Computed values

A (10-10) slab of hexagonal AlCu11 [P-62m] (11.4 Å film) was studied in r²SCAN+D3(BJ), where its surface energy equals 2.40 J m⁻².

Within DFT (r2SCAN), the (100) surface of BaZn2Sb2 [P4/nmm] (12.6 Å film) is found to have a surface energy of 0.41 J m⁻².

Within r²SCAN+SOC, the (11-20) surface of NaLi2LaP2 [P-3m1] (6.4 Å film) (remark: doubtful: it includes the strain energy of another functional's geometry) is found to have a surface energy of 1.00 J m⁻².

Within MACE-MPA-0 (machine-learned potential), a (10-10) slab of rhombohedral AcOH [R-3m] (6.0 Å film) is found to have a surface energy of 0.93 J m⁻².

A (110) slab of cubic FeMoTa2 [Fm-3m] (6.6 Å film) was studied in PET-OMat-S (machine-learned potential), where its surface energy equals 2.63 J m⁻².

Within hybrid DFT (HSE06), the (010) surface of Sc3Ir2Co [Cmmm] (20.1 Å film) (remark: doubtful: it includes the strain energy of another functional's geometry) is found to have a surface energy of 1.96 J m⁻².

The (11-20) surface of KZnP [P63/mmc] (10.1 Å film) was studied in r²SCAN+rVV10, where its surface energy equals 0.71 J m⁻².

A (100) slab of orthorhombic HgCdTe2 [Pnma] (11.6 Å film) was studied in DFT-LDA (remark: doubtful: it includes the strain energy of another functional's geometry), where its surface energy equals 0.30 J m⁻².

Within BLYP, a (100) slab of orthorhombic Ag3Pd [Pmmn] (4.7 Å film) is found to have a surface energy of 0.64 J m⁻².

Within hybrid DFT (HSE06), the (001) surface of MgRuO4 [P2/c] (10.1 Å film) (remark: doubtful: it includes the strain energy of another functional's geometry) is found to have a surface energy of 0.58 J m⁻².

Within DFT-LDA, a (110) slab of tetragonal AlZnCuNi [P4mm] (4.1 Å film) (remark: doubtful: it includes the strain energy of another functional's geometry) is found to have a surface energy of 1.74 J m⁻².

Within HISS, a (100) slab of orthorhombic Al2InAs3 [Pmn21] (12.3 Å film) (remark: doubtful: it includes the strain energy of another functional's geometry) is found to have a surface energy of 0.76 J m⁻².

Within PET-MAD-S 1.6 (machine-learned potential), a (11-20) slab of rhombohedral In3Se [R-3m] (7.8 Å film) is found to have a surface energy of 0.34 J m⁻².

Within DFT (PBEsol), a (100) slab of monoclinic SnCuPt4 [C2/m] (8.8 Å film) is found to have a surface energy of 1.55 J m⁻².

Within hybrid DFT (HSE06), a (10-10) slab of trigonal Sn6Au3Ni2Pd [P-3m1] (3.6 Å film) (remark: doubtful: it includes the strain energy of another functional's geometry) is found to have a surface energy of 0.80 J m⁻².

Within MS2, a (100) slab of beta-NaFeO2-type magnesium tin nitride (14.8 Å film) (remark: doubtful: it includes the strain energy of another functional's geometry) is found to have a surface energy of 1.77 J m⁻².

Within hybrid DFT (HSE06), a (11-20) slab of rhombohedral AlAg6 [R-3] (3.8 Å film) (remark: doubtful: it includes the strain energy of another functional's geometry) is found to have a surface energy of 0.95 J m⁻².

Within hybrid DFT (HSE06), the (100) surface of Rb2CdSnTe4 [I-42m] (4.4 Å film) is found to have a surface energy of 0.16 J m⁻².

Within hybrid DFT (HSE06), a (110) slab of tetragonal In5Y4Sr [P4/mmm] (5.3 Å film) (remark: doubtful: it includes the strain energy of another functional's geometry) is found to have a surface energy of 0.83 J m⁻².

A (100) slab of tetragonal NiCo2Ta [I-4m2] (3.6 Å film) was studied in DFT (PBEsol), where its surface energy equals 3.02 J m⁻².

The (100) surface of AgCu [P4/nmm] (7.1 Å film) was studied in vdW-DF-C09 (remark: doubtful: it includes the strain energy of another functional's geometry), where its surface energy equals 1.84 J m⁻².

Within r²SCAN+SOC, the (11-20) surface of InGa3BP5 [R3m] (3.8 Å film) (remark: doubtful: it includes the strain energy of another functional's geometry) is found to have a surface energy of 0.48 J m⁻².

Within DFT-LDA, the (100) surface of MgZn2Al2 [I4/mmm] (7.7 Å film) (remark: doubtful: it includes the strain energy of another functional's geometry) is found to have a surface energy of 1.15 J m⁻².

The (110) surface of Hf2TaMoSi2 [Pmc21] (9.7 Å film) was studied in rMS-RPBEl (remark: doubtful: it includes the strain energy of another functional's geometry), where its surface energy equals 2.88 J m⁻².